With r²SCAN, we obtain for a (1 0 0) slab of tetragonal SrCoZn$_{2}$Ga [P4/mmm] (a half layer of SrZn termination above CoZnGa) a workfunction of 3.00 eV. With r²SCAN, we obtain for a (0 0 1) slab of orthorhombic MnFeP (Mn termination above P) a workfunction of 4.22 eV. Calculations on a (1 0 0) slab of monoclinic Cu$_{2}$HgIn$_{2}$S$_{5}$ [Cm] (a half layer of HgS termination above In) with r²SCAN yield a workfunction of 5.00 eV. Calculations on the (110) surface of YZrSb [I4/mmm] (ending in YSb over Zr) with r2SCAN+rVV10 yield a workfunction of 3.54 eV. With r²SCAN, we obtain for a (1 0 1) slab of tetragonal Ca$_{5}$Ge$_{3}$ [I4/mcm] (Ca termination above Ge) a workfunction of 3.29 eV. Calculations on a (0 1 $\bar{1}$) slab of triclinic V$_{3}$S$_{5}$ [P1] (a half layer of V termination above 5 S) with r²SCAN yield a workfunction of 4.96 eV. Calculations on a (1 1 0) slab of orthorhombic Ta$_{2}$As [Pnnm] (As termination above Ta) with r²SCAN yield a workfunction of 4.50 eV. Calculations on a (1 1 0) slab of cubic PbTe$_{2}$ [Pa$\bar{3}$] (a half layer of Pb$_{2}$Te$_{2}$ termination above Te) with r2SCAN+rVV10 yield a workfunction of 4.43 eV. Calculations on a (021) slab of AuTe₂Cl [Cmcm, orthorhombic] (outermost layer Cl, subsurface Te) with r2SCAN+rVV10 yield a workfunction of 5.95 eV. With r²SCAN, we obtain for the (01-12) surface of Zr6CN3 [R3] (ending in 2 Zr over 2 N) a workfunction of 3.02 eV. With r²SCAN, we obtain for the (001) surface of Fe7Co [Immm] (ending in 2 Fe over FeCo) a workfunction of 4.86 eV. With r²SCAN, we obtain for a (103) slab of DyNi₂P₂ [I4/mmm, tetragonal] (outermost layer Ni, subsurface P) a workfunction of 3.98 eV. With r²SCAN, we obtain for a (1 0 0) slab of cubic TiNiCuIn [F$\bar{4}$3m] (a half layer of NiCu termination above TiIn) a workfunction of 4.31 eV. Calculations on a (1 1 0) slab of cubic Ti$_{6}$PdSb [Pm$\bar{3}$] (PdSb termination above 2 Ti) with r²SCAN yield a workfunction of 4.21 eV. Calculations on a (1 1 0) slab of tetragonal Ca$_{11}$Bi$_{10}$ [I4/mmm] (a half layer of Bi termination above 2 Bi and Ca$_{4}$Bi$_{2}$) with r2SCAN+rVV10 yield a workfunction of 4.45 eV. With r²SCAN, we obtain for a (0001) slab of trigonal Sc$_{10}$Ge$_{6}$C [P$\bar{3}$1m] (2 Sc termination above 3 Ge) a workfunction of 2.28 eV. Calculations on a (1 1 1) slab of cubic SrPt$_{4}$Ag [F$\bar{4}$3m] (Pt termination above Sr) with r²SCAN yield a workfunction of 3.30 eV. Calculations on the (100) surface of antiperovskite La3InN [Pm-3m] (ending in LaIn over La2N) with r2SCAN+rVV10 yield a workfunction of 2.92 eV. Calculations on a (10$\bar{1}$1) slab of 6H-perovskite Ba$_{3}$NiIr$_{2}$O$_{9}$ (Ni termination above Ba$_{2}$O$_{6}$) with r²SCAN yield a workfunction of 4.11 eV. Calculations on a (0 0 1) slab of orthorhombic Ca$_{2}$AgSi$_{3}$ [Fmmm] (a half layer of Ca termination above AgSi) with r²SCAN yield a workfunction of 2.87 eV. Calculations on the (010) surface of HfZr2NiRh2Al3 [Amm2] (ending in Zr over Rh) with r²SCAN yield a workfunction of 3.77 eV. Calculations on a (1 0 1) slab of layered perovskite Sr$_{2}$MoO$_{4}$ (a half layer of O termination above Sr) with r²SCAN yield a workfunction of 2.69 eV. With r²SCAN, we obtain for a (1 0 0) slab of orthorhombic TmNiGa [Pnma] (Tm termination above Ga) a workfunction of 2.88 eV. With r²SCAN, we obtain for the (100) surface of La5Sn2O12 [C2/m] (ending in half a plane of O over 2 O and 2 La) a workfunction of 4.63 eV.